DFT results

[HSE06 on r2SCAN geometries] amorphous indium-gallium oxide (1:2 In:Ga), H atom (neighbours Ga at 1.54 Å (which has 3 O), Ga at 1.94 Å (5 O); nearest O at 2.34 and 2.57 Å) at an O vacancy holding one H (charge 0; as H on metal; the missing O was bonded to 1 In and 2 Ga; nearest metals Ga at 1.7 Å, Ga at 1.9 Å, Ga at 3.0 Å, Ga at 3.2 Å and In at 3.3 Å) (remark: not checked against measurements; a learned potential made the glass; it may ionize in a larger cell; this form is never the stable one in HSE06): Fermi contact term of the ¹H hyperfine interaction = 2.8 MHz, ¹H hyperfine coupling tensor principal component (smallest in magnitude) = 1.5 MHz, second-strongest principal hyperfine coupling to the hydrogen-1 nucleus = 2.2 MHz, ¹H A-tensor principal value (largest by absolute value) = 4.6 MHz
[HSE06 on r2SCAN geometries] amorphous InGaZnO4 of low density (4.75 g/cm³), H atom (neighbours In at 1.88 Å (which has 4 O), In at 1.97 Å (4 O); nearest O at 2.73 and 2.85 Å) at an O vacancy holding one H (charge 0; as H on metal; the missing O was bonded to 3 In; nearest metals In at 2.3 Å, In at 2.3 Å, In at 3.0 Å, Zn at 3.2 Å and Ga at 3.2 Å) (remark: not checked against measurements; a learned potential made the glass; this form is never the stable one in HSE06): Fermi contact term of the ¹H hyperfine interaction = 56.4 MHz, ¹H hyperfine coupling tensor principal component (smallest in magnitude) = 54.5 MHz, second-strongest principal hyperfine coupling to the hydrogen-1 nucleus = 54.8 MHz, ¹H A-tensor principal value (largest by absolute value) = 60.0 MHz
[r²SCAN] amorphous Ga-Zn oxide (Ga:Zn = 1:1), H atom (neighbours Ga at 1.63 Å (which has 3 O), Ga at 2.03 Å (3 O); nearest O at 2.85 and 2.93 Å) at an O vacancy holding one H (charge 0; as H on metal; the missing O was bonded to 3 Ga; nearest metals Ga at 1.9 Å, Ga at 2.0 Å, Ga at 2.4 Å, Zn at 2.9 Å and Zn at 3.4 Å) (remark: not checked against measurements; a learned potential made the glass; it may ionize in a larger cell; this form is never the stable one in HSE06): Fermi contact term of the ¹H hyperfine interaction = -29.2 MHz, ¹H hyperfine coupling tensor principal component (smallest in magnitude) = 0.1 MHz, second-strongest principal hyperfine coupling to the hydrogen-1 nucleus = -43.8 MHz, ¹H A-tensor principal value (largest by absolute value) = -44.0 MHz
[HSE06 on r2SCAN geometries] amorphous mixed oxide of indium, gallium and zinc in the atomic proportions 5:1:3, H atom (neighbours Zn at 1.63 Å (which has 3 O), Zn at 1.77 Å (4 O); nearest O at 2.71 and 2.71 Å) at an O vacancy holding one H (charge 0; as H on metal; the missing O was bonded to 2 In and 2 Zn; nearest metals Zn at 2.0 Å, In at 2.1 Å, In at 2.1 Å, Zn at 3.2 Å and Zn at 3.5 Å) (remark: not checked against measurements; a learned potential made the glass; it may ionize in a larger cell; this form is never the stable one in HSE06): Fermi contact term of the ¹H hyperfine interaction = 56.5 MHz, ¹H hyperfine coupling tensor principal component (smallest in magnitude) = 54.0 MHz, second-strongest principal hyperfine coupling to the hydrogen-1 nucleus = 54.3 MHz, ¹H A-tensor principal value (largest by absolute value) = 61.4 MHz
[HSE06 on r2SCAN geometries] amorphous indium-zinc oxide (1:1 In:Zn), H atom (neighbours Zn at 1.61 Å (which has 3 O), Zn at 1.66 Å (2 O); nearest O at 2.77 and 2.81 Å) at an O vacancy holding one H (charge 0; as H on metal; the missing O was bonded to 1 In and 2 Zn; nearest metals Zn at 1.8 Å, Zn at 1.9 Å, In at 2.7 Å, Zn at 3.2 Å and Zn at 3.7 Å) (remark: not checked against measurements; a learned potential made the glass; this form is never the stable one in HSE06): Fermi contact term of the ¹H hyperfine interaction = 28.1 MHz, ¹H hyperfine coupling tensor principal component (smallest in magnitude) = 26.2 MHz, second-strongest principal hyperfine coupling to the hydrogen-1 nucleus = 26.5 MHz, ¹H A-tensor principal value (largest by absolute value) = 31.8 MHz